Relaxed structures from a DFT study of these cases:
- bis(ethylcyclopentadienyl)ruthenium adsorbed on a full inhibitor layer of aniline (bound by aniline → C6H6N* + ½ H2; 3.5 per nm²) on W(110), with half a layer of O in threefold hollows (2×1)
- the reaction Ru(EtCp)2 → C14H17Ru* + H* (by C-H scission, on the surface's metal atoms; Ru(EtCp)2 = bis(ethylcyclopentadienyl)ruthenium) at a full inhibitor layer of aniline (bound by aniline → C6H6N* + ½ H2; 3.5 per nm²) on W(110), with half a layer of O in threefold hollows (2×1)
- the reaction [C6H5N]H* + Ru(EtCp)2 → [C6H5N]Ru(EtCp)* + EtCpH (Ru(EtCp)2 = bis(ethylcyclopentadienyl)ruthenium) at a full inhibitor layer of aniline (bound by aniline → C6H6N* + ½ H2; 3.5 per nm²) on W(110), with half a layer of O in threefold hollows (2×1)
- bis(ethylcyclopentadienyl)ruthenium adsorbed on a full inhibitor layer of aniline (bound by aniline → C6H6N* + ½ H2; 3.5 per nm²), less one molecule per cell, on W(110), with half a layer of O in threefold hollows (2×1)
- the reaction Ru(EtCp)2 → C14H17Ru* + H* (by C-H scission, on the surface's metal atoms; Ru(EtCp)2 = bis(ethylcyclopentadienyl)ruthenium) at a full inhibitor layer of aniline (bound by aniline → C6H6N* + ½ H2; 3.5 per nm²), less one molecule per cell, on W(110), with half a layer of O in threefold hollows (2×1)
- the reaction [C6H6N]* + Ru(EtCp)2 → EtCp* + [C6H6N]Ru(EtCp) (Ru(EtCp)2 = bis(ethylcyclopentadienyl)ruthenium) at a full inhibitor layer of aniline (bound by aniline → C6H6N* + ½ H2; 3.5 per nm²), less one molecule per cell, on W(110), with half a layer of O in threefold hollows (2×1)

They can include metastable forms and reference structures, such as a clean host or a free molecule. Learned potentials proposed many of the starting structures, and made any amorphous part.

A slab (C50H54N6O12RuW96), relaxed in r2SCAN+rVV10 with the first 48 atoms held:
219
Lattice="13.7798 0 0 -3.9889 12.308 0 0 0 30" pbc="T T F"
W 4.714 0.513 6
W 11.604 0.513 6
W 0.363 1.538 6
W 7.253 1.538 6
W 2.901 2.564 6
W 9.791 2.564 6
W 5.439 3.59 6
W 12.329 3.59 6
W 1.088 4.615 6
W 7.978 4.615 6
W 3.626 5.641 6
W 10.516 5.641 6
W -0.725 6.667 6
W 6.165 6.667 6
W 1.813 7.692 6
W 8.703 7.692 6
W -2.538 8.718 6
W 4.351 8.718 6
W 0 9.744 6
W 6.89 9.744 6
W 2.538 10.77 6
W 9.428 10.77 6
W -1.813 11.795 6
W 5.077 11.795 6
W 0 0 8.235
W 6.89 0 8.235
W 2.538 1.026 8.235
W 9.428 1.026 8.235
W 5.077 2.051 8.235
W 11.967 2.051 8.235
W 0.725 3.077 8.235
W 7.615 3.077 8.235
W 3.264 4.103 8.235
W 10.154 4.103 8.235
W -1.088 5.128 8.235
W 5.802 5.128 8.235
W 1.45 6.154 8.235
W 8.34 6.154 8.235
W 3.989 7.18 8.235
W 10.879 7.18 8.235
W -0.363 8.205 8.235
W 6.527 8.205 8.235
W 2.176 9.231 8.235
W 9.066 9.231 8.235
W -2.176 10.257 8.235
W 4.714 10.257 8.235
W 0.363 11.282 8.235
W 7.253 11.282 8.235
W 4.715 0.513 10.468
W 11.605 0.514 10.469
W 0.355 1.53 10.49
W 7.246 1.53 10.489
W 2.878 2.564 10.454
W 9.769 2.566 10.458
W 5.428 3.595 10.488
W 12.316 3.596 10.492
W 1.088 4.617 10.469
W 7.98 4.616 10.47
W 3.62 5.632 10.491
W 10.509 5.632 10.492
W -0.749 6.667 10.456
W 6.142 6.667 10.457
W 1.801 7.697 10.488
W 8.691 7.698 10.489
W -2.538 8.72 10.469
W 4.353 8.718 10.469
W -0.008 9.734 10.49
W 6.883 9.734 10.49
W 2.516 10.768 10.454
W 9.405 10.77 10.455
W -1.825 11.801 10.488
W 5.065 11.8 10.488
W 4.959 2.166 12.61
W 11.849 2.168 12.616
W 1.331 6.27 12.611
W 8.224 6.268 12.613
W -2.295 10.375 12.613
W 4.597 10.369 12.611
W 2.565 1.018 12.682
W 9.454 1.013 12.681
W 0.774 3.067 12.747
W -1.065 5.121 12.688
W 5.829 5.117 12.684
W 10.926 7.167 12.75
W 2.202 9.218 12.683
W 9.089 9.222 12.684
W 0.411 11.269 12.746
W 7.301 11.267 12.75
W 6.801 0.01 12.751
W 13.693 0.022 12.75
W 7.668 3.069 12.751
W 3.177 4.119 12.754
W 10.065 4.121 12.768
W 4.04 7.168 12.751
W -0.45 8.222 12.754
W 6.439 8.224 12.76
O 0.975 1.331 13.887
O 7.856 1.317 13.874
O -0.894 3.416 13.864
O 5.995 3.41 13.863
O 4.235 5.424 13.886
O 11.127 5.435 13.901
O 2.369 7.514 13.864
O 9.26 7.519 13.863
O 0.609 9.528 13.885
O 7.503 9.532 13.895
O -1.255 11.62 13.861
O 5.632 11.619 13.862
N 1.901 3.894 14.479
N 8.799 3.854 14.501
N -1.733 8.015 14.476
N 5.175 7.971 14.493
N 1.546 12.077 14.483
N 8.424 12.106 14.465
H 4.935 0.531 14.807
H 11.803 0.557 14.78
H 8.209 4.613 14.846
H 1.294 4.657 14.788
H 4.571 8.725 14.824
H -2.338 8.786 14.77
H 4.361 3.234 15.384
H 0.712 7.284 15.368
H 7.643 7.305 15.359
H 4.002 11.385 15.377
H -2.857 11.76 15.412
H 11.265 3.315 15.452
C 9.143 3.023 15.62
C 2.23 3.129 15.645
C 5.515 7.167 15.628
C 1.87 11.28 15.629
C 8.818 11.385 15.643
C -1.419 7.272 15.658
C 6.84 6.838 15.916
C 3.187 10.94 15.934
C 3.55 2.808 15.96
C 10.474 2.77 15.951
C -0.108 6.911 15.969
C -3.619 11.268 15.999
H 7.093 2.623 16.096
H 0.174 2.938 16.22
H 3.467 6.927 16.208
H 6.795 10.917 16.168
H -0.187 11.072 16.185
H 10.308 7.194 16.271
C 8.125 2.409 16.355
C 4.494 6.667 16.441
C 0.834 10.807 16.439
C 1.198 2.683 16.475
C 11.324 6.902 16.52
C 7.835 10.825 16.462
C 10.78 1.844 16.95
C 7.132 5.963 16.961
C 3.458 10.091 17.006
C 3.827 2.002 17.063
C 0.152 6.139 17.099
H 11.818 1.647 17.197
H 8.165 5.707 17.178
H 4.487 9.834 17.238
C -3.265 10.583 17.158
C 8.437 1.487 17.343
H 4.858 1.758 17.3
H 1.176 5.862 17.331
H -2.218 10.509 17.433
C 4.793 5.807 17.487
C 1.111 9.966 17.506
C 9.765 1.182 17.629
C 1.482 1.891 17.577
C 8.196 10.152 17.62
C 6.111 5.432 17.738
C 11.591 6.147 17.652
C 2.423 9.589 17.784
H 7.64 0.99 17.884
C 2.797 1.529 17.865
C -0.884 5.747 17.936
C 9.539 10.026 17.971
H 3.99 5.399 18.091
H 0.296 9.575 18.106
H 0.672 1.526 18.198
H 10.78 5.861 18.315
H 7.43 9.712 18.25
H 10.007 0.454 18.394
H 6.348 4.754 18.55
H 9.134 3.793 18.553
H 2.635 8.915 18.606
H 3.014 0.892 18.714
H -0.673 5.147 18.814
H 8.763 7.4 18.772
H 9.815 9.509 18.88
C 9.196 3.751 19.629
C 8.692 7.319 19.845
H 11.364 4.122 20.012
H 6.521 6.91 20.154
H 7.093 3.288 20.252
C 10.38 3.921 20.407
C 8.119 3.484 20.527
H 10.799 7.661 20.528
C 7.499 7.064 20.585
C 9.767 7.463 20.777
Ru 8.935 5.461 20.95
C 10.045 3.778 21.792
C 8.641 3.503 21.857
H -0.959 4.337 21.909
H 5.082 6.37 21.988
C 7.823 7.039 21.979
C 9.23 7.292 22.09
H 6.028 4.976 22.506
H 11.897 5.724 22.487
C 12.205 4.706 22.732
H 8.082 3.327 22.764
C 5.683 5.968 22.805
C 10.987 3.818 22.953
H 9.781 7.351 23.017
C 6.869 6.871 23.119
H 11.32 2.796 23.172
H 6.5 7.861 23.417
H -0.947 4.737 23.623
H 5.031 5.863 23.674
H 10.436 4.154 23.837
H 7.418 6.48 23.98

A slab (C50H54N6O12RuW96), relaxed in r2SCAN+rVV10 with the first 48 atoms held:
219
Lattice="13.7798 0 0 -3.9889 12.308 0 0 0 30" pbc="T T F"
W 4.714 0.513 6
W 11.604 0.513 6
W 0.363 1.538 6
W 7.253 1.538 6
W 2.901 2.564 6
W 9.791 2.564 6
W 5.439 3.59 6
W 12.329 3.59 6
W 1.088 4.615 6
W 7.978 4.615 6
W 3.626 5.641 6
W 10.516 5.641 6
W -0.725 6.667 6
W 6.165 6.667 6
W 1.813 7.692 6
W 8.703 7.692 6
W -2.538 8.718 6
W 4.351 8.718 6
W 0 9.744 6
W 6.89 9.744 6
W 2.538 10.77 6
W 9.428 10.77 6
W -1.813 11.795 6
W 5.077 11.795 6
W 0 0 8.235
W 6.89 0 8.235
W 2.538 1.026 8.235
W 9.428 1.026 8.235
W 5.077 2.051 8.235
W 11.967 2.051 8.235
W 0.725 3.077 8.235
W 7.615 3.077 8.235
W 3.264 4.103 8.235
W 10.154 4.103 8.235
W -1.088 5.128 8.235
W 5.802 5.128 8.235
W 1.45 6.154 8.235
W 8.34 6.154 8.235
W 3.989 7.18 8.235
W 10.879 7.18 8.235
W -0.363 8.205 8.235
W 6.527 8.205 8.235
W 2.176 9.231 8.235
W 9.066 9.231 8.235
W -2.176 10.257 8.235
W 4.714 10.257 8.235
W 0.363 11.282 8.235
W 7.253 11.282 8.235
W 4.716 0.513 10.469
W 11.605 0.514 10.469
W 0.356 1.529 10.49
W 7.246 1.529 10.49
W 2.878 2.564 10.455
W 9.768 2.565 10.456
W 5.428 3.595 10.489
W 12.317 3.595 10.49
W 1.089 4.616 10.47
W 7.98 4.616 10.469
W 3.62 5.633 10.491
W 10.509 5.632 10.491
W -0.748 6.667 10.456
W 6.142 6.668 10.456
W 1.801 7.698 10.489
W 8.691 7.698 10.489
W -2.537 8.719 10.47
W 4.353 8.719 10.469
W -0.007 9.734 10.491
W 6.883 9.734 10.49
W 2.516 10.769 10.455
W 9.405 10.77 10.455
W -1.825 11.8 10.488
W 5.064 11.8 10.488
W 4.959 2.165 12.611
W 11.848 2.167 12.613
W 1.333 6.27 12.613
W 8.223 6.269 12.612
W -2.294 10.373 12.612
W 4.597 10.37 12.612
W 2.564 1.015 12.683
W 9.453 1.014 12.682
W 0.775 3.066 12.749
W 7.666 3.065 12.749
W -1.063 5.119 12.685
W 5.829 5.118 12.684
W 4.04 7.171 12.749
W 10.929 7.169 12.749
W 2.201 9.22 12.684
W 9.091 9.222 12.685
W 0.412 11.271 12.749
W 7.3 11.268 12.748
W 6.801 0.014 12.756
W 13.693 0.019 12.751
W 3.176 4.117 12.756
W 10.065 4.118 12.759
W -0.45 8.221 12.759
W 6.439 8.227 12.76
O 0.973 1.325 13.886
O 7.86 1.321 13.884
O -0.895 3.415 13.864
O 5.996 3.413 13.863
O 4.233 5.427 13.883
O 11.124 5.428 13.888
O 2.371 7.516 13.863
O 9.261 7.517 13.863
O 0.609 9.53 13.888
O 7.504 9.534 13.895
O -1.256 11.619 13.862
O 5.632 11.619 13.863
N 1.907 3.879 14.484
N 8.799 3.863 14.49
N -1.724 7.99 14.486
N 5.173 7.982 14.493
N 1.545 12.083 14.486
N 8.423 12.109 14.467
H 4.933 0.537 14.807
H 11.802 0.563 14.774
H 1.307 4.642 14.805
H 8.197 4.621 14.819
H 4.569 8.736 14.827
H -2.32 8.756 14.808
H 4.371 3.237 15.389
H 11.266 3.28 15.423
H 7.636 7.289 15.352
H 0.739 7.388 15.414
H 4.007 11.433 15.397
H -2.876 11.573 15.39
C 2.24 3.098 15.639
C 9.137 3.066 15.632
C -1.391 7.201 15.635
C 5.506 7.161 15.616
C 1.874 11.295 15.637
C 8.778 11.371 15.644
C 6.828 6.802 15.885
C 3.563 2.79 15.954
C 10.464 2.793 15.964
C -0.065 6.911 15.959
C 3.196 10.982 15.955
C 10.11 11.132 15.979
H 7.083 2.746 16.146
H 0.186 2.864 16.198
H 3.459 6.946 16.208
H 10.332 6.913 16.162
H -0.182 11.059 16.185
H 6.73 11.081 16.199
C 8.111 2.53 16.414
C 4.482 6.653 16.419
C 11.36 6.68 16.423
C 0.842 10.811 16.443
C 1.212 2.621 16.455
C 7.763 10.893 16.475
C 7.107 5.864 16.876
C 10.756 1.943 17.029
C 3.847 1.968 17.044
C 0.222 6.057 17.023
C 3.473 10.143 17.034
H 8.137 5.583 17.08
C -3.36 10.395 17.119
H 4.881 1.733 17.281
H 11.792 1.732 17.277
H 1.256 5.835 17.266
H 4.505 9.903 17.273
C 4.77 5.728 17.413
H -2.32 10.222 17.375
C 8.409 1.687 17.476
C 1.502 1.811 17.542
C 11.654 5.828 17.477
C 1.125 9.983 17.519
C 6.079 5.302 17.62
C 8.08 10.172 17.616
C 9.733 1.375 17.777
C 2.82 1.464 17.832
C -0.805 5.498 17.773
C 2.441 9.629 17.809
C 9.41 9.911 17.939
H 3.963 5.307 18.004
H 7.604 1.247 18.054
H 10.848 5.386 18.053
H 0.313 9.586 18.118
H 0.694 1.42 18.151
H 7.289 9.795 18.255
H 6.305 4.566 18.381
H 9.964 0.7 18.593
H -0.583 4.816 18.585
H 2.658 8.966 18.638
H 3.044 0.814 18.67
H 9.648 9.344 18.83
H 9.36 6.818 19.028
H 6.741 7.398 19.109
H 8.031 3.398 19.673
H 10.442 3.411 19.661
C 8.812 7.144 19.899
C 7.423 7.469 19.941
H 4.62 7.916 19.943
H 10.901 4.926 20.441
H 5.564 4.143 20.489
H 11.917 3.484 20.623
C 10.887 3.841 20.56
C 7.764 3.737 20.664
C 4.581 7.731 21.019
C 6.459 4.131 21.093
H 4.594 6.649 21.165
C 9.356 7.368 21.2
Ru 7.825 5.821 21.318
C 7.092 7.886 21.269
H 3.633 8.123 21.391
H 10.386 7.231 21.492
H 5.717 9.466 21.592
C 5.759 8.378 21.736
C 10.103 3.457 21.809
C 8.659 3.848 21.776
H 10.164 2.371 21.954
C 8.295 7.82 22.043
C 6.537 4.49 22.472
H 10.566 3.908 22.692
H 5.679 8.211 22.814
C 7.891 4.315 22.89
H 5.716 4.819 23.09
H 8.382 8.083 23.087
H 8.277 4.49 23.883

A slab (C36H36N6O12W96), relaxed in r2SCAN+rVV10 with the first 48 atoms held:
186
Lattice="13.7798 0 0 -3.9889 12.308 0 0 0 27.5" pbc="T T F"
W 4.714 0.513 6
W 11.604 0.513 6
W 0.363 1.538 6
W 7.253 1.538 6
W 2.901 2.564 6
W 9.791 2.564 6
W 5.439 3.59 6
W 12.329 3.59 6
W 1.088 4.615 6
W 7.978 4.615 6
W 3.626 5.641 6
W 10.516 5.641 6
W -0.725 6.667 6
W 6.165 6.667 6
W 1.813 7.692 6
W 8.703 7.692 6
W -2.538 8.718 6
W 4.351 8.718 6
W 0 9.744 6
W 6.89 9.744 6
W 2.538 10.77 6
W 9.428 10.77 6
W -1.813 11.795 6
W 5.077 11.795 6
W 0 0 8.235
W 6.89 0 8.235
W 2.538 1.026 8.235
W 9.428 1.026 8.235
W 5.077 2.051 8.235
W 11.967 2.051 8.235
W 0.725 3.077 8.235
W 7.615 3.077 8.235
W 3.264 4.103 8.235
W 10.154 4.103 8.235
W -1.088 5.128 8.235
W 5.802 5.128 8.235
W 1.45 6.154 8.235
W 8.34 6.154 8.235
W 3.989 7.18 8.235
W 10.879 7.18 8.235
W -0.363 8.205 8.235
W 6.527 8.205 8.235
W 2.176 9.231 8.235
W 9.066 9.231 8.235
W -2.176 10.257 8.235
W 4.714 10.257 8.235
W 0.363 11.282 8.235
W 7.253 11.282 8.235
W 9.776 2.567 10.438
W 9.404 10.775 10.449
W 4.712 0.508 10.461
W 11.604 0.511 10.469
W 0.353 1.533 10.491
W 7.254 1.54 10.497
W 2.873 2.564 10.455
W 5.413 3.596 10.48
W 12.331 3.591 10.485
W 1.095 4.615 10.469
W 7.955 4.628 10.468
W 3.631 5.627 10.499
W 10.488 5.639 10.482
W -0.75 6.663 10.456
W 6.157 6.662 10.493
W 1.806 7.696 10.485
W 8.696 7.701 10.497
W -2.539 8.714 10.464
W 4.349 8.716 10.466
W -0.006 9.733 10.488
W 6.88 9.734 10.492
W 2.524 10.775 10.464
W -1.825 11.797 10.485
W 5.067 11.805 10.497
W 4.938 2.145 12.576
W 11.858 2.167 12.621
W 10.046 4.147 12.626
W 1.336 6.262 12.607
W -2.294 10.369 12.602
W 4.601 10.365 12.634
W 13.696 0.02 12.738
W 2.558 1.013 12.682
W 9.466 1.03 12.692
W 7.653 3.013 12.682
W -1.053 5.113 12.68
W 10.909 7.168 12.748
W -0.457 8.219 12.746
W 6.43 8.283 12.712
W 2.185 9.225 12.672
W 9.094 9.202 12.679
W 7.296 11.274 12.746
W 6.801 0.007 12.782
W 0.783 3.077 12.755
W 3.193 4.139 12.788
W 5.862 5.115 12.783
W 8.26 6.181 12.77
W 4.04 7.153 12.757
W 0.413 11.277 12.754
O 6.005 3.289 13.832
O 11.111 5.393 13.85
O 2.361 7.519 13.85
O 0.968 1.323 13.882
O 7.867 1.381 13.892
O -0.913 3.409 13.861
O 9.289 7.564 13.922
O 0.603 9.523 13.881
O 7.526 9.547 13.888
O -1.265 11.609 13.86
O 5.63 11.64 13.875
O 4.218 5.455 13.959
N 5.041 8.262 14.405
N 1.901 3.866 14.505
N 7.146 5.667 14.52
N -1.727 7.985 14.467
H 4.319 8.997 14.517
N 1.542 12.073 14.495
N 8.42 12.149 14.453
H 11.787 0.617 14.691
H 4.961 0.554 14.804
H 1.309 4.635 14.825
H -2.34 8.746 14.768
H 6.637 6.412 14.987
H 9.621 4.736 15.155
H -2.954 11.233 15.299
H 4.294 2.93 15.361
H 0.727 7.326 15.378
H 3.99 11.58 15.513
C 2.165 3.044 15.646
C 7.509 4.749 15.557
C -1.404 7.227 15.638
C 8.813 4.288 15.72
C 1.862 11.316 15.671
C 8.73 11.506 15.687
C 5.276 7.828 15.763
C 3.446 2.575 15.933
H 7.308 8.522 15.859
C -0.084 6.909 15.96
H 3.274 7.089 15.968
C 10.01 11.038 15.983
H -0.2 10.948 16.113
C 3.183 11.122 16.073
H 0.102 3.025 16.225
H 10.318 7.047 16.212
H 5.511 4.681 16.328
C 6.521 4.305 16.439
C 6.502 8.037 16.396
C 0.822 10.792 16.441
H 6.722 11.743 16.408
C 1.097 2.664 16.463
C 11.342 6.794 16.469
C 4.224 7.233 16.468
C 7.719 11.382 16.645
C 9.114 3.338 16.694
H 10.138 2.994 16.796
C 3.642 1.687 16.99
C 0.189 6.112 17.068
H 4.641 1.319 17.198
C 3.458 10.384 17.223
C 10.26 10.409 17.199
H 1.218 5.862 17.305
C 6.828 3.378 17.422
H -2.519 10.051 17.416
C 1.301 1.784 17.514
C 8.12 2.867 17.537
H 4.488 10.226 17.523
C 11.623 6.009 17.579
C 1.104 10.062 17.587
C 6.675 7.623 17.714
C 2.572 1.277 17.772
C 4.404 6.845 17.786
C -0.844 5.648 17.873
C 7.983 10.781 17.866
C 2.422 9.849 17.978
H 0.457 1.467 18.116
H 6.048 3.042 18.095
C 9.251 10.276 18.144
H 10.807 5.657 18.201
H 7.636 7.777 18.19
H 0.29 9.639 18.166
H 8.347 2.124 18.293
H 3.583 6.384 18.324
C 5.632 7.033 18.414
H 2.726 0.569 18.578
H 7.189 10.686 18.597
H -0.628 5.018 18.728
H 2.642 9.265 18.863
H 9.452 9.797 19.095
H 5.776 6.712 19.438

A slab (C50H54N6O12RuW96), relaxed in r2SCAN+rVV10 with the first 48 atoms held:
219
Lattice="13.7798 0 0 -3.9889 12.308 0 0 0 30" pbc="T T F"
W 4.714 0.513 6
W 11.604 0.513 6
W 0.363 1.538 6
W 7.253 1.538 6
W 2.901 2.564 6
W 9.791 2.564 6
W 5.439 3.59 6
W 12.329 3.59 6
W 1.088 4.615 6
W 7.978 4.615 6
W 3.626 5.641 6
W 10.516 5.641 6
W -0.725 6.667 6
W 6.165 6.667 6
W 1.813 7.692 6
W 8.703 7.692 6
W -2.538 8.718 6
W 4.351 8.718 6
W 0 9.744 6
W 6.89 9.744 6
W 2.538 10.77 6
W 9.428 10.77 6
W -1.813 11.795 6
W 5.077 11.795 6
W 0 0 8.235
W 6.89 0 8.235
W 2.538 1.026 8.235
W 9.428 1.026 8.235
W 5.077 2.051 8.235
W 11.967 2.051 8.235
W 0.725 3.077 8.235
W 7.615 3.077 8.235
W 3.264 4.103 8.235
W 10.154 4.103 8.235
W -1.088 5.128 8.235
W 5.802 5.128 8.235
W 1.45 6.154 8.235
W 8.34 6.154 8.235
W 3.989 7.18 8.235
W 10.879 7.18 8.235
W -0.363 8.205 8.235
W 6.527 8.205 8.235
W 2.176 9.231 8.235
W 9.066 9.231 8.235
W -2.176 10.257 8.235
W 4.714 10.257 8.235
W 0.363 11.282 8.235
W 7.253 11.282 8.235
W 2.877 2.564 10.436
W -0.757 6.665 10.449
W 4.342 8.704 10.437
W 2.518 10.778 10.441
W 4.717 0.51 10.454
W 11.592 0.509 10.522
W 0.351 1.539 10.482
W 7.267 1.535 10.502
W 9.78 2.548 10.504
W 5.42 3.588 10.466
W 12.331 3.587 10.493
W 1.087 4.618 10.458
W 7.963 4.62 10.468
W 3.627 5.622 10.483
W 10.494 5.637 10.48
W 6.156 6.659 10.485
W 1.8 7.696 10.473
W 8.692 7.696 10.508
W -2.541 8.713 10.462
W -0.01 9.735 10.48
W 6.883 9.744 10.499
W 9.405 10.776 10.459
W -1.825 11.799 10.482
W 5.069 11.812 10.496
W 4.942 2.162 12.563
W 1.323 6.265 12.589
W 2.175 9.23 12.65
W 4.601 10.338 12.551
W -2.277 10.358 12.608
W 13.742 0.022 12.749
W 2.573 1.029 12.655
W 11.926 2.154 12.676
W 7.641 3.021 12.699
W 0.799 3.095 12.735
W 3.205 4.149 12.745
W 10.018 4.22 12.659
W -1.058 5.133 12.687
W 5.826 5.12 12.749
W 4.009 7.173 12.737
W -0.456 8.23 12.728
W 6.395 8.28 12.699
W 9.097 9.18 12.672
W 0.413 11.296 12.734
W 6.824 0.005 12.769
W 8.268 6.169 12.766
W 10.916 7.154 12.768
W 7.362 11.275 12.833
W 9.577 1.028 13.08
H 10.431 2.654 13.729
O 6.006 3.333 13.841
O 2.325 7.524 13.828
O -1.262 11.631 13.844
O 1.011 1.391 13.878
O 7.713 1.397 13.903
O -0.863 3.451 13.855
O 11.126 5.416 13.91
O 4.185 5.462 13.923
O 9.281 7.551 13.92
O 0.604 9.546 13.859
O 7.501 9.48 13.874
O 5.589 11.396 13.876
N 6.967 5.888 14.424
N -1.739 8.091 14.434
N 4.942 8.217 14.415
N 1.899 3.988 14.466
H 4.344 9.056 14.478
N 8.712 11.965 14.545
N 1.545 12.069 14.463
H 1.307 4.791 14.686
H 6.449 6.721 14.701
H -2.396 8.846 14.664
H 5.053 0.607 14.76
H 12.27 0.481 14.99
H 3.53 1.872 15.023
C 9.862 1.097 15.353
H 0.8 7.735 15.38
H 3.921 11.279 15.528
C 9.462 11.329 15.619
C 2.338 3.507 15.728
C 7.254 5.314 15.715
H 9.308 5.916 15.697
C -1.324 7.58 15.713
H 8.231 9.604 15.728
C 1.773 11.322 15.666
H 1.161 0.566 15.767
H 3.184 6.717 15.842
C 5.016 7.839 15.818
H 6.882 11.449 15.842
H -0.091 2.329 15.864
C 3.178 2.407 15.9
H 8.577 2.842 15.98
H 5.255 4.589 15.994
H 12.006 4.418 16.14
C 0.016 7.474 16.076
H 6.803 8.937 16.1
C 3.048 10.966 16.09
H -0.324 11.25 16.086
C 9.084 1.925 16.248
C 9.022 10.142 16.208
C -3.215 11.964 16.196
C 6.314 12.298 16.171
C 8.493 5.544 16.302
C 3.994 7.117 16.436
H 10.435 7.433 16.38
C 6.208 4.782 16.467
C 0.665 11 16.452
C 6.051 8.349 16.593
C -0.678 2.551 16.738
C -2.308 7.328 16.669
H 1.203 5.005 16.755
C 12.218 3.666 16.886
C 1.892 4.177 16.87
Ru 11.073 1.82 17.079
C 3.56 1.995 17.17
H 4.211 1.136 17.275
C 3.205 10.286 17.296
C 0.353 7.144 17.383
C 9.586 9.662 17.38
C -2.63 11.462 17.353
C 9.776 0.111 17.479
C 9.01 1.306 17.545
H 4.2 10.019 17.627
H 6.367 1.924 17.669
C 8.642 5.361 17.669
H 1.399 7.127 17.658
C 0.831 10.342 17.658
C 6.375 4.589 17.829
C 4.03 6.924 17.81
H 9.191 8.752 17.818
H -1.798 12.003 17.789
C 13.093 1.813 17.959
C -1.96 7.017 17.973
C 6.08 8.155 17.967
C -3.129 10.326 17.973
C 2.272 3.768 18.137
H 9.591 5.594 18.127
C 2.106 9.975 18.082
H -0.121 0.922 18.164
C 11.668 3.597 18.2
H -0.041 10.083 18.249
C 3.113 2.672 18.298
H 3.254 6.334 18.281
C -0.624 6.916 18.34
H 5.931 11.72 18.291
H 5.543 4.218 18.414
C 7.578 4.92 18.442
H 6.554 0.358 18.462
H 6.892 8.575 18.55
C 6.737 1.429 18.568
H 10.955 4.278 18.632
C 5.061 7.442 18.582
C 8.227 1.717 18.746
H 11.046 6.88 18.719
C 12.196 2.45 18.867
H 8.378 2.777 18.943
H -2.685 9.953 18.888
H 1.889 4.3 19.001
H 2.242 9.447 19.019
H 3.412 2.344 19.286
H 6.157 1.797 19.419
H -0.351 6.68 19.362
H 7.685 4.827 19.517
H 8.615 1.172 19.613
H 5.075 7.277 19.653
H 7.549 12.261 19.901
C 11.905 2.05 20.279
H 13.187 0.301 20.41
H 10.87 2.318 20.515
C 12.141 0.573 20.567
H 12.532 2.652 20.951
H 11.884 0.33 21.599
